DFT results

crystal & space group & case & theory & remark & result \\
\hline
β1-Ni$_3$Si & - & (110) facet, spin-paired calculation & r2SCAN meta-GGA & - & work function 4.8 eV \\
Ba3Nb2O7 & I4/mmm & neutral O vacancy & r2SCAN meta-GGA & - & change of the net moment by a vacancy 0.24 μB \\
LiTi$_{63}$ & Fmm2, #42 & - & r2SCAN meta-GGA & - & formation energy 0.0 eV per atom \\
Mg$_2$ZnO$_3$ & Cmc2$_1$, #36 & - & HSEsol & - & volume 12 Å³ per atom \\
U$_3$Ge & Pm-3m, #221 & - & r2SCAN meta-GGA & - & volume 20 Å³ per atom \\
CuAl2AsSe2 & I-4m2 & - & r2SCAN meta-GGA & - & electronic permittivity by r2SCAN 7.34 \\
Tl2CdBr2Cl2 & I4/mmm & - & G0W0@r2SCAN (with r2SCAN's spin-orbit coupling added) & - & calculated least direct gap by G0W0 with spin-orbit coupling 4.75 eV; calculated excess of the least direct gap over the band gap by G0W0 with spin-orbit coupling 0.31 eV \\
Y$_2$ZrN$_3$ & I4/mmm, #139 & (001) facet & r2SCAN meta-GGA & on (001), N next to Y, H to N & energy of NH3's fragments side by side in r2SCAN -0.66 eV \\
WZ InP & - & $\mathrm{Se_{i}}$ & r2SCAN+rVV10, against HSE06's band edges & - & defect's donor level, below the conduction-band bottom 1.23 eV; defect's deepest level, from the nearer band edge 0.24 eV \\
CaSnF6 & R-3 & - & r2SCAN+rVV10 & - & volume 15 Å³ per atom \\
Li$_3$Sc(BO$_3$)$_2$ & P2$_1$/c, #14 & element: Li & SCAN & in a cell of 24 atoms & volume that the loosest Li atom takes up -2.7 Å³ \\
La$_4$Zn$_3$O$_9$ & P2$_1$/c, #14 & - & DFT (PBEsol) & - & shear modulus 37 GPa; Young's modulus 99 GPa \\
ilmenite-type ZnTiO3 & R-3 & (0001) surface & the study of adsorption in HSE06 (starting from r2SCAN's structures) & - & adsorption energy of CO by HSE06 -0.24 eV; adsorption energy of H2O by HSE06 -0.65 eV; adsorption energy of CO less that of H2O by HSE06 0.41 eV \\
β-AgVO$_3$ & Cm, #8 & - & r2SCAN+rVV10 & - & net magnetic moment 0.0 μB per atom \\
Ni8Rh15TiO32 & Cm & - & r2SCAN+U & - & density 6.94 g/cm³; energy above competing phases 69 meV/atom \\
SrIr$_2$O$_6$ & P-31m, #162 & - & r2SCAN meta-GGA & - & bulk modulus 105 GPa \\